Computed values

crystal & case & theory & remark & result \\
\hline
SiCl3 adsorbed on Ni-terminated δ-Ni2Si(100) (axes b < a < c) precovered with 13.4 Si per nm² & 1.05 nm² cell & rev-vdW-DF2 & this method missed its lab check on clean surfaces; the surface itself rearranges & formation energy w.r.t. HCl(g) + SiH4(g) + H2(g) -3.52 eV; adsorption energy penalty vs. the clean surface (positive = weaker binding) 0.44 eV \\
interstitial oxygen near the Al2O3/Ge(001) heterointerface & 0.6 Å into the Ge from interface 2, the lower (001) face of Ge against Al2O3, bonded to 2 Ge at charge 0, bonded to 1 Al + 2 Ge at charge -2, Fermi level at the VBM of Ge, against O2 molecules & hybrid DFT (HSE06) & one site in one model; not converged with the cell's size; not checked against measurements & E^f (q = 0) -2.21 eV \\
atomic Si adsorbed on Si-terminated tetragonal WSi2(112) precovered with 14.5 O per nm² & 1.24 nm² cell & r2SCAN+rVV10//rev-vdW-DF2 & the same calculation in rev-vdW-DF2 missed its lab check on clean surfaces; the surface itself rearranges; the layer rearranges into a lower form than its reference; may include a further rebuilding of the surface & ΔE_f [SiH4(g)/H2(g) reference] -0.89 eV; adsorption energy penalty vs. the clean surface (positive = weaker binding) -0.83 eV \\
CHOH adsorbed on Al/Cu-terminated η2-CuAl(001) (axes b < c < a) & - & RPBE//rev-vdW-DF2 & the same calculation in rev-vdW-DF2 missed its lab check & formation energy w.r.t. CH4(g) + H2O(g) + H2(g) 2.06 eV \\
atomic Si adsorbed on Ir(100) & - & rev-vdW-DF2 & this method missed its lab check & ΔE_f [SiH4(g)/H2(g) reference] -2.47 eV \\
oxygen interstitial close to the amorphous SiO2/amorphous InGaZnO4 interface & 5.1 Å into the amorphous InGaZnO4 from interface 1, bonded to 1 O at charge +2, bonded to 1 Ga + 1 In + 1 Zn at charge 0, Fermi level at the VBM of amorphous InGaZnO4, against O2 molecules & hybrid DFT (HSE06) & one site in one model; includes a wider rearrangement of the stack; its depth differs with its charge; not checked against measurements & E^f (q = +1) -0.18 eV \\
an O vacancy in amorphous In-Si oxide (In:Si = 14:1) & mean over 5 sites with 3 In around the O site, Fermi level at the conduction band minimum, against ½O2 & hybrid DFT (HSE06) & a learned potential made the glass; not checked against measurements; some of its traps are shallow in r2SCAN, and may ionise in a larger cell & defect formation energy E^f[X^q] for q = 0 2.86 eV \\
fluorine interstitial close to the amorphous HfO2/amorphous InGaZn4O7 interface & 4.6 Å into the amorphous HfO2 from interface 1, bonded to 2 Hf at charge +1, bonded to 3 Hf at charge -1, Fermi level at the VBM of amorphous InGaZn4O7, against F2 molecules & hybrid DFT (HSE06) & one site in one model; includes a wider rearrangement of the stack; its depth differs with its charge; not checked against measurements & E^f (q = +1) -3.00 eV \\
interstitial O near the monoclinic HfO2(001)/amorphous SiO2 interface & 0.1 Å into the amorphous SiO2 from interface 2, bonded to 2 Si at charge 0, bonded to 2 Si at charge -2, Fermi level at the VBM of monoclinic HfO2, against O2 molecules & DFT (r2SCAN) & one site in one model; the defect moves or rebonds away from this site; its depth differs with its charge; not checked against measurements & E^f (q = -1) 2.87 eV \\
CH3CH(CH2)OH adsorbed on the Pt (111) facet & - & optB88-vdW//rev-vdW-DF2 & the same calculation in rev-vdW-DF2 missed its lab check & formation energy w.r.t. CH4(g) + H2O(g) + H2(g) 1.70 eV \\
Al(Me-amd)I adsorbed on Al/Cu-terminated θ-CuAl2(101) & Me-amd: N,N'-dimethylacetamidinate & optB88-vdW//rev-vdW-DF2 & the same calculation in rev-vdW-DF2 missed its lab check & formation energy (reference states: Al(s), CH4(g), NH3(g), HI(g), H2(g)) 0.74 eV \\
Ti(HN(CH3)2)(N(CH3)2)Cp(NH) adsorbed on N/Ti-terminated TiN(100) & - & rev-vdW-DF2 & this method missed its lab check; some starts fell apart, so it may be short-lived & formation energy (reference phases: Ti(s), CH4(g), NH3(g), H2(g)) 5.87 eV \\
an N vacancy near the interface of SiO2 on the polar faces of GaN & 0.7 Å into the GaN from interface 2, the N face, (000-1), of GaN against SiO2, at a site bonded to 3 Ga + 1 Si, Fermi level at the VBM of GaN, against N2 molecules & HISS & one site in one model; not checked against measurements & E^f (q = 0) 4.82 eV; E^f (q = -1) 8.12 eV \\
O vacancy near the interface of a-Al2O3 on ML MoS2 & 3.8 Å into the amorphous Al2O3 from interface 2, at a site bonded to 3 Al, Fermi level at the VBM of monolayer MoS2, against O2 molecules & r2SCAN+rVV10 & one site in one model; not checked against measurements & E^f (q = 0) 6.81 eV \\
CH3CH2O on Ru(0001) with 9.8 preadsorbed CO per nm² & 1.02 nm² cell & RPBE//rev-vdW-DF2 & the same calculation in rev-vdW-DF2 missed its lab check on clean surfaces & formation energy w.r.t. CH4(g) + H2O(g) + H2(g) 2.53 eV; adsorption energy penalty vs. the clean surface (positive = weaker binding) 0.69 eV \\
SiH2I* on Si-terminated Mo3Si(110) precovered with 8.9 Si*/nm² & 1.35 nm² cell & RPBE//rev-vdW-DF2 & the same calculation in rev-vdW-DF2 missed its lab check on clean surfaces & formation energy w.r.t. SiH4(g) + HI(g) + H2(g) -0.78 eV \\